Formula  Symmetry  Theory  Formation energy [eV per atom]
GaHg2AgTe4  I-42m, #121  r2SCAN+rVV10  -0.23
AuCu7  P4/mmm, #123  r2SCAN+rVV10  -0.01